{"compound": "ZrNi2Si2", "space_group": "I4/mmm", "method": "RPBE", "remark": "not checked against measurements", "squared Drude plasma frequency (ħω_p)² along a [eV²]": 19.5, "square of the intraband plasma energy along the c axis [eV²]": 37.5}
{"compound": "model 2 of the a-SiO2/a-InGaZnO4 interface with a nearby oxygen vacancy", "system": "at a depth of 0.5 Å in amorphous InGaZnO4 from interface 2, with 2 In and 1 Si nearest neighbors", "method": "HSE06", "remark": "one site in one model; a metastable level; the glass itself may hold the carrier; this method missed its lab check", "+1/0 CTL referenced to the VBM of amorphous InGaZnO4 [eV]": 1.79, "thermodynamic transition level (+1/0), energy below the conduction band minimum of amorphous InGaZnO4 [eV]": 0.83, "+1/0 CTL referenced to the VBM of amorphous SiO2 [eV]": 2.53, "thermodynamic transition level (+1/0), energy below the conduction band minimum of amorphous SiO2 [eV]": 4.95}
{"compound": "Ni(CH3N(CH3)CH2C(CH3)O)(dmap) adsorbed on Ni-terminated δ-Ni2Si(100) (axes b < a < c)", "system": "dmap: 1-dimethylamino-2-propoxide", "method": "optB88-vdW//rev-vdW-DF2", "remark": "the same calculation in rev-vdW-DF2 missed its lab check", "ΔE_form, energy zero set by solid Ni and CH4, H2O, NH3 and H2 gases [eV]": 6.53}
{"compound": "isolated neutral O–Zr atom pair", "system": "energies in the center-of-mass system, collision at zero impact parameter, lowest state found", "method": "scalar-relativistic MP2", "remark": "not checked against measurements; less sure, as one determinant describes the pair poorly", "turning-point distance for a collision energy of 300 eV [Å]": 0.644}
{"compound": "wurtzite AlN", "space_group": "P63mc", "system": "Mn on Al's site, neutral, 4 unpaired electrons, 1e20 defects/cm³, averaged over directions", "method": "r2SCAN + T-matrix and Boltzmann transport", "remark": "this method missed its lab check; leaves out scattering by the defect's spin or reorientation", "drop in κ_lat at T = 300 K [%]": 55, "increase in thermal resistivity at 300 K [m K/kW]": 3.5}
{"compound": "decomposition of the NO adsorbate to N and O adatoms on molybdenum (111)", "method": "r2SCAN+rVV10//rev-vdW-DF2", "remark": "the same calculation in rev-vdW-DF2 missed its lab check", "activation energy (Ea) relative to the adsorbed reactant state [eV]": 0.16}
{"compound": "tetragonal MoSi2(110) surface (Mo/Si-terminated) containing one Cl-on-Mo point defect 2.3 Å deep", "system": "off-site relaxation of Cl", "method": "r2SCAN+rVV10 on rescaled rev-vdW-DF2 geometries", "remark": "the same calculation in rev-vdW-DF2 missed its lab check on pure metals; a host atom moved far off its site; metastable, as a structure with a displaced host atom lies over 1 eV lower", "substitutional formation energy E_f (μ_Cl from gaseous HCl minus 1/2 H2, μ_Mo from bulk solid Mo) [eV]": 7.07, "solute segregation energy (zero at the corresponding site 4.6 Å deep, negative where this site is more stable) [eV]": -0.47}
{"compound": "monoclinic HfO2", "space_group": "P21/c", "system": "Br on O's site, on the O site with 3 Hf neighbours at a mean 2.08 Å, net spin 0 μB at charge +5 and 1 μB at charge +4", "method": "HSE06", "remark": "it has rearranged away from the named sites; one charge is never the lowest (negative U); an unsure charge correction; the host also self-traps holes; such energies were too low in their lab check", "vertical valence-band-to-defect transition energy, initial charge +5 [eV]": 2.41}
{"compound": "an isolated pair of neutral Ni atoms", "system": "lowest electronic state found, relative to the separate atoms", "method": "scalar-relativistic CCSD(T)", "remark": "not checked against measurements", "two-body interaction energy at 1.2 Å separation [eV]": 26.63, "two-body interaction energy at 1.3 Å separation [eV]": 15.28, "two-body interaction energy at 1.4 Å separation [eV]": 8.548, "two-body interaction energy at 1.5 Å separation [eV]": 4.314, "two-body interaction energy at 2 Å separation [eV]": -1.345}
{"compound": "(101)-oriented α-cristobalite SiO2 with a single-silanol surface concentration of 4.9 × 10¹⁴ cm⁻²", "system": "C atom (in C2H6InO3; bonded to 3 H and O) of the adsorbed product of the step O-InMe2* + O3 → O-InMe(OOOMe)* (earlier: InMe3 binds at O-H and loses Me as CH4), adsorption density 0.61 nm⁻²", "method": "HSE06 ΔSCF on r2SCAN+rVV10 geometries", "remark": "its lab check passed, but had no case like this; the product may have lower forms", "carbon 1s ionisation energy referred to the adsorbate-free surface's vacuum level after calibration against a single measured line [eV]": 292.14}
{"compound": "P substituting for Al at the NiAl(110)/Si-terminated 3C-SiC(111) coincidence interface", "system": "on the highest-compression Al site, 1 solute per 1.16 nm², 10:14 surface-cell ratio, 10.9° in-plane rotation, SiC under 1.4% and -0.6% strain", "method": "r2SCAN", "remark": "not checked against measurements; an idealized interface, with no sites tried inside the SiC", "ΔE_seg from a substitutional site in bulk NiAl (negative = attractive) [eV]": -0.23}
{"compound": "wurtzite ZnO containing 4.17 at.% cadmium relative to total cations", "system": "fully relaxed Zn46Cd2O48 supercell, one special quasi-random structure", "method": "PBEsol", "remark": "not checked against measurements", "lattice parameter a [Å]": 3.244, "lattice parameter c [Å]": 5.234}
{"compound": "Sn silicate Sn-O bond cleavage by H3PO4 (Sn(OH)3-OSi(OH)3 cluster, water as solvent)", "system": "with 3 extra explicit water molecules and 1 M etchant, route where the new group first attaches to the metal", "method": "B3LYP-D4/C-PCM", "remark": "this method missed its lab check; the vibrations don't confirm a saddle; the metal has fewer neighbors than in many solids, so may react far more easily than its film; the metal may hold too few waters; ωB97M-V's barriers on metals are below measured ones; forms with a further bridge, which can be much lower, were left out", "Gibbs free energy at 25 °C of the upper point relative to the lower point (points taken from the ωB97M-V barrier) [kJ/mol]": 49.7}
{"compound": "gas-phase reaction ReMe(CO)5 → ReMe(CO)4 + CO", "method": "PBE0-D3(BJ)", "Re-C bond distance to the departing ligand in the reactant complex [Å]": 1.990, "overall Wiberg-Mayer bond order between the leaving ligand and the rest of the complex": 0.81, "relaxed stretching force constant of the bond being broken [N/m]": 266, "QTAIM charge of the leaving ligand in the reactant [e]": -0.18, "vertical electronic dissociation energy (unrelaxed fragments) [kJ/mol]": 228}
{"compound": "beta-N4Si3", "system": "Au atom occupying a Si lattice site (Au_Si), net magnetization 1 μB (q = 0), 0 μB (q = -1)", "method": "DD-r2SCAN + one-dimensional multiphonon theory with HSE06 coupling", "remark": "the spin is unsure; from an extrapolated curve; near or past the s-wave limit, so it only shows fast capture; depends on where the coupling is taken; such values missed their lab check badly, and real capture can be far faster", "direct nonradiative multiphonon hole capture cross section at T = 300 K, initial charge state -1 [cm²]": 4.9e-17}
{"compound": "amorphous In-Ga-Zn oxide (In:Ga:Zn = 1:3:2)", "system": "Ga atom (bonded to 4 O; 3.06 Å from the defect) at interstitial H (charge -1; as H on metal; nearest metals Ga at 1.5 Å, Zn at 2.6 Å, Ga at 3.0 Å, Ga at 3.0 Å and Ga at 3.1 Å)", "method": "HSE06 on r2SCAN geometries", "remark": "such values missed their lab check; a learned potential made the glass; usually not the lowest form at this charge", "nuclear quadrupole coupling constant C_Q of ⁷¹Ga [MHz]": 18.9}
{"compound": "ZrO2, polar orthorhombic phase (Pca21)", "system": "stress-free, uniform polarization reversal with oxygen crossing the cation planes, through Pbcm", "method": "r2SCAN", "remark": "not checked against measurements", "polarisation switching barrier [meV per formula unit]": 142.4, "half of the polarisation reversal 2P_s along the c-axis [μC/cm²]": 67.8}
{"compound": "a Si vacancy near the interface of SiO2 on 4H-SiC(11-20)", "system": "6.8 Å into the 4H-SiC from interface 2, at a site bonded to 4 C", "method": "HSE06", "remark": "one site in one model; the defect moves or rebonds away from this site", "integrated spin density in charge state 0 [Bohr magnetons]": 2, "minimum C–C distance across the vacancy (q = 0) [Å]": 1.56, "Hirshfeld spin moment of the C atom carrying the most spin, charge state 0 [Bohr magnetons]": 0.48}
{"compound": "gaseous AuCl(PF3)", "system": "name: chloro(trifluorophosphine)gold", "method": "ωB97M-V//ωB97X-D3(BJ)", "remark": "not checked against measurements", "first vertical ionization energy [eV]": 10.35, "adiabatic ionization energy (AIE) [eV]": 10.20, "vertical EA [eV]": 0.23, "adiabatic electron affinity Eea [eV]": 0.97, "anion vertical electron detachment energy (VEDE) [eV]": 3.67}
{"compound": "bare C54-TiSi2(001) slab", "system": "reaction Mo(CO)6 → Mo(CO)5* + CO* (with further changes of bonds), lateral cell area: 1.57 nm²", "method": "r2SCAN+rVV10", "remark": "other bonds change too; the slab has a lower form", "Mo–C separation at the saddle point for the bond that breaks [Å]": 2.44, "TS imaginary frequency (lower bound) [1/cm]": 83, "zero-point energy difference between the transition state and the separated reactants [eV]": -0.07}
{"compound": "V_O defect in amorphous In-Ga-Zn oxide, In/Ga/Zn = 5/1/6", "system": "sample #2, 162 atoms", "method": "HSE06 + transition-state theory with r2SCAN prefactors", "remark": "a learned potential made the glass; not checked against measurements; corrected for the glass's own relaxation", "effective activation energy of defect diffusion, charge state +2, 100 to 400 °C [eV]": 1.54, "log10 of the Arrhenius prefactor of the diffusivity in cm²/s for charge +2 between 100 and 400 °C": 0.0}
{"compound": "Pt_Pd in the outermost atomic layer of Pd(100)", "method": "r2SCAN+rVV10 on rescaled rev-vdW-DF2 geometries", "remark": "the same calculation in rev-vdW-DF2 missed its lab check on pure metals", "ΔE_sub (Pt from Pt(s), Pd to Pd(s)) [eV]": 0.07, "solute segregation energy (zero at the corresponding site 3.9 Å deep, negative where this site is more stable) [eV]": 0.19}
{"compound": "gas-phase dissociation TaMeCl⁺ → TaCl⁺ + CH3", "method": "ωB97M-V//ωB97X-D3(BJ)", "remark": "not checked against measurements", "dissociation energy at 0 K [eV]": 3.52}
{"compound": "gaseous Ir(hfac)(CO)", "system": "name: carbonyl(hexafluoroacetylacetonato)iridium", "method": "ωB97M-V without VV10//ωB97X-D3(BJ)", "electric dipole moment [D]": 1.18}
{"compound": "NbN/ZnO/NbN stack in short circuit ((0001)-oriented wurtzite film, N-terminated (111) electrodes)", "system": "monodomain ferroelectric 8 cation layers thick, rocksalt-structured NbN strained to be commensurate with it, sharp interfaces", "method": "r2SCAN+rVV10", "remark": "not checked against measurements", "minimum in-plane principal strain applied to the electrode to match the film (positive for tension) [%]": 3.7, "maximum principal strain of the electrode matched to the film (tensile positive) [%]": 3.7}
{"compound": "the reaction Ru(dmbd)(CO)3* + O* → Ru(CH3C(CH)C(CH2)CH3)(CO)3* + OH* on Ru(10-15)", "system": "dmbd: 2,3-dimethylbutadiene", "method": "harmonic transition-state theory on rev-vdW-DF2", "remark": "this method missed its lab check on barriers; only an estimate, as no saddle converged", "base-10 logarithm of the per-site forward rate constant in s⁻¹ at 200 °C and unit coverages": -0.6, "base-10 logarithm of the per-site forward rate constant in s⁻¹ at 300 °C and unit coverages": 2.0, "base-10 logarithm of the per-site forward rate constant in s⁻¹ at 400 °C and unit coverages": 3.9, "log10 of the reverse rate coefficient in s⁻¹ per surface site at 300 °C, for unit coverages of the reacting species": -10.5}
{"compound": "clean TiN(100) slab", "system": "C atom (bonded to H and 2 C; one of 5 alike) of intact adsorbed aniline, adsorption density 0.86 nm⁻²", "method": "RPBE ΔSCF on r2SCAN+rVV10 geometries", "remark": "not checked against measurements", "C 1s binding energy plus the adsorbate-free surface's work function, relative to the binding energy of C bonded to H and 2 C in aniline vapor with heavy neighbors 1.39 and 1.40 Å away [eV]": -2.06}
{"compound": "amorphous InGaZnO4 quenched at 3 K/ps", "system": "Zn atom (neighbours O at 1.95, 1.97 and 2.03 Å; H at 1.61 Å; nearest metal Zn at 2.80 Å; 1.61 Å from the defect) at interstitial H (charge -1; as H on metal; nearest metals Zn at 1.6 Å, Zn at 1.9 Å, In at 2.5 Å, Zn at 2.7 Å and In at 2.8 Å)", "method": "HSE06 on r2SCAN geometries", "remark": "such values missed their lab check; a learned potential made the glass; usually not the lowest form at this charge; includes a lasting rearrangement of the glass", "⁶⁷Zn NMR quadrupolar coupling parameter C_Q [MHz]": -6.8, "η (EFG)": 0.48}
{"compound": "bare Ru(0001) versus β-Si3N4(0001) with 6.0 OH and 6.0 NH per nm²", "system": "initial uptake of tricarbonyl(trimethylenemethane)ruthenium after the inhibitor 3-hexyne (100 Pa; a layer with a one-molecule gap in each cell wherever it stays), precursor at 10 Pa", "method": "transition-state theory on r2SCAN+rVV10 (no better than guessing on published processes)", "remark": "this method missed its lab check on sticking probabilities; first steps on ideal surfaces, not a film's selectivity; the slab has a lower form; this approach missed its lab check on selectivity; uptake on Ru(0001) is rough; uptake on hydroxylated Si3N4 may be too low", "base-10 logarithm of the Ru(0001)-to-hydroxylated-Si3N4 uptake rate ratio at 150 °C": 2.3, "base-10 logarithm of the Ru(0001)-to-hydroxylated-Si3N4 uptake rate ratio at 250 °C": 2.7}
{"compound": "gas-phase dissociative ionization e⁻ + TiCpMe2 → TiCpMe + CH3⁺ + 2 e⁻", "method": "B2GP-PLYP-D3(BJ)//ωB97X-D3(BJ)", "remark": "not checked against measurements", "Eth (thermochemical, 0 K) [eV]": 12.25}
{"compound": "volume diffusion of manganese in copper", "method": "RPBE", "remark": "the same calculation in r2SCAN missed its lab check", "substitutional Mn energy relative to the most stable Mn site there [eV]": 0.00, "excess energy of the Mn_Cu–V_Cu defect complex over the most favorable Mn state there [eV]": 1.00}
{"compound": "gaseous VCp", "system": "name: (cyclopentadienyl)vanadium", "method": "B2GP-PLYP-D3(BJ)//ωB97X-D3(BJ)", "remark": "not checked against measurements", "vertical EA [eV]": 0.18}